Calculated properties

(100) PdTe5 surface (P2/m), film thickness 20.3 Å | DFT-PBEsol | E_surf 0.35 J m-2
CaPdIn (P31m), palladium-site lithium (Li_Pd) (next to 3 Ca and 6 In), site fraction 1/9 | DFT-HSE06 | DOS near EF (about ±0.4 eV) 0.399 states/eV per atom
La3YGa4 (P4/mmm), neutral vacancy on the lanthanum sublattice (V_La) (14-fold site), pure-element reservoirs, 32-atom supercell | r²SCAN+SOC (remark: doubtful: it includes the strain energy of another functional's geometry) | ΔEf 2.52 eV
ZnIn5Te8 (C2), neutral native zinc interstitial (Zn_i), pure-element reservoirs, 28-atom supercell | DFT-HSE06 (remark: doubtful: it includes the strain energy of another functional's geometry) | ΔEf 0.21 eV
SrScPO (Pmc21), N substituting for O, 1 in 8 | DFT-PBEsol | substitutional energy 4.59 eV
(010) GaAlS2Se surface (Cm), film thickness 11.2 Å | DFT-HSE06 | electron affinity (EA) 3.78 eV
Hf4S5SeTe2 (Pm) | rev-vdW-DF2 | DOS near EF (about ±0.4 eV) 0.185 states/eV per atom
RuAl2 (Fddd), (010) surface, 12.0 Å film | r²SCAN+rVV10 (remark: doubtful: it includes the strain energy of another functional's geometry) | E_surf 2.83 J m-2
(100) Ti3Ag surface (P4/nmm), film thickness 8.6 Å | HSE03 | WF 3.43 eV
(001) Au6Ag2In surface (C2/m), film thickness 8.2 Å | DFT-r2SCAN | E_surf 1.11 J m-2
Bi3InSb2Te9 (Cm), 2D form, number of layers: 2 | r²SCAN+D3(BJ) | cleavage energy 0.32 J m-2
(10-11) Fe3Al surface (P6_3/mmc), film thickness 9.0 Å | DFT-r2SCAN | mean NN distance 2.467 Å | z_max − z_min of the slab's atomic positions 8.366 Å | shortest interatomic distance d_min 2.395 Å
(10-10) hexagonal CoS surface, film thickness 5.7 Å | DFT (LDA) (remark: doubtful: it includes the strain energy of another functional's geometry) | E_surf 0.68 J m-2
Ni3Fe (R-3m) | DFT-r2SCAN | DOS near EF (about ±0.2 eV) 0.930 states/eV per atom | Fermi velocity averaged over the Fermi surface 3.451 10⁵ m/s | degree of spin polarisation around EF -70.35 % | maximum local spin moment 2.898 Bohr magnetons [measured: Ni3Fe (Cu3Au type, Pm-3m): ordered moment = 2.99 μB (for Fe, ordered state)]
SrAgP (P6_3/mmc), phosphorus-site antimony (Sb_P), site fraction 1/8 | DFT-r2SCAN | cell parameter a 4.455 Å | unit cell dimension c 8.376 Å | average of the 3 shortest interatomic distances from the doping site 2.724 Å | relative change in mean atomic volume 2.921 %
(001) W4AlSe8 surface (F-43m), film thickness 10.1 Å | DFT-r2SCAN | mean NN distance 2.435 Å | z_max − z_min of the slab's atomic positions 8.102 Å | shortest interatomic distance d_min 2.403 Å